[harmonic transition-state theory on rev-vdW-DF2] reaction NH* → H* + N* on Si/Ti-terminated C54-TiSi2(131) (axes a < b < c) (remark: this method missed its lab check on barriers): log10(k_f/s⁻¹) at 200 °C = -2.9, log10(k_f/s⁻¹) at 300 °C = -0.1, log10(k_f/s⁻¹) at 400 °C = 1.9, log10(k_rev/s⁻¹) at 300 °C, per site at unit coverages = 1.2
[r²SCAN on HSE06 geometries] monoclinic zirconium(IV) oxide (#14), V_Zr, charge -1, spin 1/2, about C1 symmetry, nucleus: Zr with 7 O at 1.92 to 2.75 Å, 2.75 Å from the atom with the most spin (remark: the state is in doubt; the isotropic part lacks core polarization; in a test radical the isotropic part was over 25% off the all-electron value): ⁹¹Zr anisotropic hyperfine coupling constant b (A∥ = a + 2b) = 0.14 MHz
[PBEsol ΔSCF on r²SCAN+rVV10 geometries] TiN(111) slab capped by a complete O plane in place of the next N plane, with one O–H bond per three capping O atoms, C atom (in C4H12N, which has no bond to the surface; bonded to 3 H and C) of reacted BuNH2 (turned into C4H12N (with H from the slab, with no bond to the surface)), adsorbate coverage of 1.08 per nm² (remark: not checked against measurements; an idealized termination; other products may be lower; the hole is probably overscreened in this small cell; a charge-transfer final state, so the main line may lie higher): core-level C 1s binding-energy shift (relative to C bonded to 3 H and C in gaseous BuNH2, after adding the adsorbate-free surface's work function) = -0.87 eV
[r²SCAN on r²SCAN+rVV10 geometries] Ir(111) (clean surface), C atom (in C5H5; bonded to H and 2 C, and to Ir of the surface; C-C 1.43 to 1.49 Å, C-surface Ir 2.18 Å; one of 4 alike) of the adsorbed product of the step RuCp2 → Ru(C5H5)* + C5H5*, adsorbate coverage of 0.98 per nm² (remark: the product may have lower forms): net Bader charge of the carbon atom in the ground state = -0.09 e, Q_Bader of C (final state, incl. core-hole charge) = -1.15 e, number of electrons gained by the adsorbate on core-hole formation from Bader analysis, which overestimates the charge transfer = 0.89
[r²SCAN+rVV10] GaEt3 adsorbed on bare Rh(111), intact molecule, surface coverage 1.01 nm^-2 (remark: at best metastable, as a reacted form is lower in r2SCAN+rVV10): net Bader charge of the adsorbate = 0.09 e, work function change upon adsorption = -1.27 eV
[PBEsol (partly with r²SCAN force constants) + T-matrix and Boltzmann transport] cubic boron monoarsenide, arsenic monovacancy (V_As), defects of charge +1, ignoring scattering from mobile carriers (remark: the same calculation in r2SCAN missed its lab check on dopants that give free carriers; from a small supercell, whose images affect the defect strongly; a lower structure may have been missed; this charge state may not be the stable one): 300 K lattice thermal conductivity at a defect density of 1E17 cm-3 = 1210 W/m·K, phonon thermal conductivity at 300 K and a defect density of 1 × 10¹⁸ cm⁻³ = 928 W/m·K, κ_ph (T = 300 K, n_def = 1 × 10¹⁹ cm⁻³) = 341 W/m·K, κ_latt(300 K) at a defect concentration of 1×10²⁰ cm⁻³ = 92.9 W/m·K
[LAK on r²SCAN geometries] amorphous gallium zinc oxide with an atomic Ga:Zn ratio of 2:1, Zn atom (bonded to 5 O; 3.75 Å from the defect) at an O vacancy (charge 0; the missing O was bonded to 3 Ga; nearest metals Ga at 1.6 Å, Ga at 1.7 Å, Ga at 2.4 Å, Ga at 2.8 Å and Zn at 3.1 Å) (remark: such values missed their lab check; a learned potential made the glass; includes a lasting rearrangement of the glass): ⁶⁷Zn C_Q = 29.4 MHz
[ωB97M-V//ωB97X-D3(BJ)] gas-phase dissociation Sn(CH2Ph)Cl3 → Sn(CH2Ph)Cl2 + Cl (remark: not checked against measurements): bond dissociation energy at 0 K = 3.68 eV
[PBEsol at r²SCAN's lattice] zinc-blende SiGe (#216), V_Si-H_i pair, an ordered alloy, charge 0, Cs symmetry, local vibrational mode: the 2nd highest of 3, a bend or wag of H across its bond to Ge: harmonic mode frequency ω (64-site supercell, Brillouin zone sampled at one point) = 520 cm-1
[DFT-LDA] rutile-type TiO2 with 1 Ge substituted for Ti per 8 formula units, stress-free, space group C2/m, the ideal rutile cell's axes a ≤ b, single domain at 0 K and fixed strain (remark: the same calculation in r2SCAN+rVV10 missed its lab check; undoped rutile TiO2 comes out much too soft): lowest eigenvalue of ε(0) = 123, intermediate principal static dielectric constant = 132, largest principal static dielectric constant = 152
[HSE06 hybrid DFT] Be and Ti co-doped wurtzite AlN (12.5% and 12.5% of cation sites, respectively), zero pressure, one Al36Be6Ti6N48 SQS (remark: the same calculation in r2SCAN+rVV10 missed its lab check): k_t^2 = 12.8 %
[r2SCAN meta-GGA] nickel monoaluminide (#221), Nb substituting for Ni at the (110) antiphase boundary, 1/2[1-11] shift, after a sideways translation away from the ideal geometry (remark: not checked against measurements): segregation energy at the site closest to the fault plane (negative = bound) = -0.594 eV
[transition-state theory with Eckart tunneling on PW6B95-D3(BJ)//ωB97X-D3(BJ)] gas-phase ligand exchange Pt(acac)2 + SiH2Cl2 → Pt(acac)Cl + SiH2ClOC(CH3)(CHC(CH3)(O)), acac: acetylacetonate (remark: not checked against measurements): log10 k_HPL at 100 °C (k in cm³/molecule/s) = -30.1, log10 k_HPL at 200 °C (k in cm³/molecule/s) = -26.9, log10 k_HPL at 300 °C (k in cm³/molecule/s) = -24.8, log10 k_HPL at 400 °C (k in cm³/molecule/s) = -23.3
[HSE06+D3(BJ)] O dangling bond (backed by two Hf) near the interface of amorphous HfO2 on monolayer WSe2, within non-crystalline HfO2, 1.6 Å from interface no. 1 (remark: one site in one model): net spin moment of the cell at charge -1 = 0.00 μB, shortest bond length of the O atom, to Hf, charge state -1 = 1.975 Å, IAO charge of the O atom, charge state -1 = -0.76 e
[r²SCAN + SOC + Boltzmann transport with a constant relaxation time] SrIn4 (#139), r2SCAN-optimized geometry (remark: the same calculation in r2SCAN missed its lab check on Hall coefficients for a constant mean free path; so anisotropic that a polycrystal's value can lie far from the mean): normal Hall coefficient at 295 K (low field along a, negative for n-type conduction) = 2.87 ×10⁻¹⁰ m³/C, ordinary weak-field Hall coefficient at 295 K with the field along the c axis (negative for electron-like carriers) = 9.65 ×10⁻¹⁰ m³/C, ordinary Hall coefficient R_0 in the weak-field limit at 295 K, averaged over directions (negative for electron-like carriers) = 5.13 ×10⁻¹⁰ m³/C
[ωB97M-V//ωB97X-D3(BJ)] the gas-phase dissociation MoO2(NEtMe)⁻ → MoO2 + NEtMe⁻ (remark: not checked against measurements): D(0 K) = 4.89 eV
[scalar-relativistic ωB97M-V] free pair of neutral beryllium and platinum atoms, lowest electronic state obtained, classical binary collision, repulsive part of the potential only, energy in the centre-of-mass frame (remark: not checked against measurements): MTCS at 100 eV = 2.41 Å², MTCS at 300 eV = 1.37 Å², MTCS at 1000 eV = 0.645 Å², MTCS at 3000 eV = 0.286 Å²
[LAK on r²SCAN geometries] Ia-3 In2O3 with 9.5×10²⁰ Ta atoms/cm³ occupying 3.12% of the In positions, r2SCAN cell dimensions of the dopant-free crystal, periodic neutral dopants on 6-coordinate sites with O ligands, local point group 2, spin-orbit effects excluded (remark: the same calculation in HSE06 missed its lab check; another form is close in energy, and other methods may prefer it): Fermi energy measured from the top of the valence band = 3.552 eV, upward shift of the absorption onset energy = 1.664 eV, optical effective mass of the conduction electrons = 0.505 m₀, unscreened Drude plasma energy = 2.28 eV
[r2SCAN meta-GGA] WC (P-6m2), W migration by the vacancy mechanism, self-diffusion: relaxation volume Ω_rel of the lowest-energy state = -2.3 Å^3, defect relaxation volume in the saddle-point configuration = 0.4 Å^3
[r²SCAN ΔSCF on r²SCAN+rVV10 geometries] bare amorphous InGaZnO4, C atom (bonded to 3 H and N; one of 2 alike) of intact adsorbed SiMe3(NMe2), coverage 0.86 per nm² (remark: its lab check passed, but had no case like this; one small patch, and a learned potential made the glass): C 1s XPS binding energy referred to the vacuum level of the surface before adsorption and calibrated to a single measured peak = 291.55 eV
[optB88-vdW//r²SCAN+rVV10] a-Al2O3 with an OH site density of 7.2 sites/nm², tetrakis(dimethylamido)molybdenum adsorbed on a full inhibitor layer of acetylacetone (enol) (bound by Hacac + OH* → C5H7O2* + H2O; 3.6 per nm²), 1.11 nm² periodic slab model (remark: not checked against measurements; one patch of a glass that a learned potential made; the slab has a lower form): non-dissociative adsorption energy (negative if bound) = -0.89 eV
[r2SCAN meta-GGA] cobalt disilicide (#225), CaF2-type, under uniaxial tensile stress along [210] (remark: past the first instability in r2SCAN): d(Si–Si) (most elongated Si–Si bond, tensile strain ε = 27.5%) = 3.426 Å, d(Si–Si) (most elongated Si–Si bond, tensile strain ε = 30%) = 3.485 Å, d(Si–Si) (most elongated Si–Si bond, tensile strain ε = 32.5%) = 3.543 Å, d(Si–Si) (most elongated Si–Si bond, tensile strain ε = 35%) = 3.600 Å, d(Si–Si) (most elongated Si–Si bond, tensile strain ε = 37.5%) = 3.654 Å, d(Si–Si) (most elongated Si–Si bond, tensile strain ε = 40%) = 3.708 Å
[r2SCAN meta-GGA] C-doped SiGe (F-43m, 3.7×10²⁰ cm⁻³, 1.56% of Ge sites substituted), atomically ordered alloy, neutral dopants on a regular lattice, r2SCAN cell of the dopant-free crystal, SOC off (remark: not checked against measurements): M_rms·V_cell for dopant scattering of electrons (q = 0.57 Å⁻¹, states 0.04 eV from E_c) = 57 eV Å³
[HSE06-D3//r²SCAN+rVV10] HNEt2 adsorbed on bare anatase TiO2(101), intact molecule, surface coverage 0.86 nm^-2: electronic adsorption energy ΔE_ads, exothermic negative = -1.57 eV
[r²SCAN with HSE06 band edges] GeSi3 (P-4m2), Li on Ge's site, an ordered alloy, in the growth that favours it most, with chemical potentials relative to the elements of -0.6 eV for Li and 0 eV for Ge (remark: the defect may not keep this charge in a larger cell; an unsure finite-size correction; not checked against measurements): E_f(q = -3, E_F = E_VBM) = 6.90 eV
[r²SCAN-D4/SMD//B3LYP-D4 with no outer waters and a literature proton hydration energy] [ReO3Cl(H2O)2] = [ReO3Cl(OH)(H2O)]⁻ + H⁺ in aqueous solution (remark: the same calculation in ωB97M-V/SMD missed its lab check; the method's mean absolute error on like measurements is 4.0 log units): acid ionization constant (pK_a) at 25 °C = -0.7
[B3LYP-D4/C-PCM with 12 explicit outer waters] [Ga(C5HF6O2)(H2O)4]2+ cation in aqueous media, octahedral, singlet, ligand bound by 2 carbonyl O; ligand, in any protonation state: hexafluoroacetylacetonate: mean bond length from Ga to the ligand's carbonyl O = 1.995 Å, average Ga–O_w bond distance = 1.996 Å, number of H-bonds donated by the solute to the outer waters = 8, number of hydrogen bonds accepted from outer-sphere water molecules = 0.00
[ωB97M-V//ωB97X-D3(BJ)] gas-phase dissociative ionization e⁻ + InMe2(NHMe) → InMe(NHMe) + CH3⁺ + 2 e⁻ (remark: not checked against measurements): thermochemical threshold at 0 K = 12.50 eV
[r2SCAN meta-GGA] rutile tin(IV) oxide, In_Sn-H_i pair, charge 0, C1 symmetry, local vibrational mode: the 2nd highest of 3, a bend or wag of H across its bond to O: kinetic energy distribution (KED) fraction for the H atom in the defect = 0.95, fraction of the mode's kinetic energy on one O atom 0.98 Å from the defect H atom = 0.04, polar angle θ of the displacement relative to c (defect H) = 82 deg
[ωB97X-D3(BJ)] gaseous TeHCl⁻, doublet, anion of: chlorohydridotellurium: zero-point energy = 0.169 eV
[LAK with a full core hole on r²SCAN geometries] amorphous oxide with a metal composition of In:Ga:Zn = 5:1:6, O atom (neighbours Ga at 1.83 Å (which has 4 O), In at 2.07 Å (5 O), In at 2.19 Å (6 O)), defect-free, melt-quenched sample 2, broadened by 1 eV, energy scale aligned to the experimental peak of ZnO (remark: such values missed their lab check; a learned potential made the glass): X-ray absorption onset E_onset at the O K edge (0.25 Mb criterion) = 531.82 eV, normalized first moment of the O K-edge XAS spectrum over 528–548 eV = 538.29 eV, O K-edge XAS peak position (1st of 2 peaks) = 533.7 eV, O K-edge NEXAFS peak energy (2nd peak out of 2) = 537.1 eV
[r²SCAN+rVV10] bare Ru(0001) slab, H2 adsorbed on a full inhibitor layer of bis(dimethylamino)dimethylsilane (bound by SiMe2(NMe2)2 → SiC6H17N2* + ½ H2; 1.9 per nm²), 1.57 nm² periodic slab model (remark: the reference surface relaxed to a lower form): μ_cell(after adsorption) − μ_cell(before adsorption), positive for the positive end outward = 0.01 e Å, adsorption-induced work function change = -0.01 eV, vibrational zero-point term in the adsorption energy = 0.07 eV, ΔS_ads^harm at 250 °C, 1 bar = -89 J/(mol K)